First-principles data

PBEsol gives cubic Ge$_{7}$C (P$\bar{4}$3m, cubic) a formation energy of 0.3 eV per atom.
r²SCAN predicts that tetragonal TiAlN$_{2}$ (P4/mmm, tetragonal) has a formation energy of -1.5 eV per atom.
PBE predicts that triclinic Ga$_{4}$AlAsPSb$_{3}$ (P1, triclinic) (ordered P1 structure with 60% unlike-atom pairs) has a formation energy of -0.2 eV per atom.
WC gives trigonal TiZrMo$_{4}$N$_{6}$ (P3m1, trigonal) (remark: doubtful: it includes the strain energy of another functional's geometry) a formation energy of -0.9 eV per atom.
In the lab, Ge3N4 (phase not stated) shows a formation enthalpy of -61.9 kJ/mol, or -0.0917 eV/atom (298 K). RPBE gives Ge3N4 (P31c) (remark: doubtful: it includes the strain energy of another functional's geometry) a formation energy of 0.1 eV per atom.
LAK predicts that orthorhombic CaMn$_{5}$Ir$_{2}$ (Amm2, orthorhombic) (remark: doubtful: it includes the strain energy of another functional's geometry) has a formation energy of -0.1 eV per atom.
PBEsol predicts that Li4Ag2ZnSn (R3m) has a formation energy of -0.3 eV per atom.
Experimentally, AuSn4 (η, Aea2) has a formation enthalpy of -38.7 kJ/mol (273 K). PET-OMAD-S (machine-learned potential) predicts that eta-AuSn$_{4}$ (Ccce, orthorhombic) has a formation energy of -0.1 eV per atom.
PBE predicts that 2H-CuAlO$_{2}$ has a formation energy of -2.1 eV per atom.
PBE predicts that tetragonal Ca$_{2}$TiSnO$_{6}$ (P4/mmm, tetragonal) (remark: doubtful: it includes the strain energy of another functional's geometry) has a formation energy of -2.5 eV per atom.
AM05 gives Ta3VO10 (Pm) (remark: doubtful: it includes the strain energy of another functional's geometry) a formation energy of -2.6 eV per atom.
PBEsol predicts that Ti2NbVO8 (Pmmm) has a formation energy of -2.8 eV per atom.
PBEsol gives trigonal MgSnO$_{2}$ (P3m1, trigonal) a formation energy of -1.8 eV per atom.
SevenNet-l3i5 (machine-learned potential) predicts that cubic perovskite SrRuO$_{3}$ (remark: not the ground state) has a formation energy of -1.7 eV per atom.
PBEsol predicts that tetragonal ordered Ta$_{0.5}$Nb$_{0.5}$Te$_{4}$ (P422, tetragonal) has a formation energy of -0.3 eV per atom.
SevenNet-0 (machine-learned potential) gives Ag3Bi2SbS6 (P-3m1) a formation energy of -0.2 eV per atom.
PET-OMat-S (machine-learned potential) predicts that hexagonal Mo$_{3}$Ru$_{3}$Ge$_{2}$Si (P$\bar{6}$, hexagonal) has a formation energy of -0.1 eV per atom.
LDA predicts that AuP2SbSe6 (C2) (remark: doubtful: it includes the strain energy of another functional's geometry) has a formation energy of 0.0 eV per atom.
PET-OMAD-S (machine-learned potential) predicts that monoclinic Mg$_{2}$Hg$_{2}$SeTe$_{3}$ (Cm, monoclinic) has a formation energy of -0.5 eV per atom.
PET-OMat-S (machine-learned potential) predicts that rhombohedral ordered Si$_{2.5}$Ge$_{0.5}$C$_{2}$ (R3m, rhombohedral) (remark: doubtful: it includes the strain energy of another functional's geometry) has a formation energy of 0.0 eV per atom.
PET-MAD-S 1.6 (machine-learned potential) predicts that In3AlP2As2 (R3m) has a formation energy of -0.4 eV per atom.
r²SCAN+rVV10 gives tetragonal Cd$_{3}$PbO$_{4}$ (I4mm, tetragonal) (remark: doubtful: it includes the strain energy of another functional's geometry) a formation energy of -1.0 eV per atom.
PBEsol predicts that orthorhombic Sn$_{2}$CGe (Pmn2$_{1}$, orthorhombic) has a formation energy of 0.5 eV per atom.
PBE+U predicts that rhombohedral NiCr$_{3}$O$_{7}$ (R$\bar{3}$, rhombohedral) has a formation energy of -1.8 eV per atom.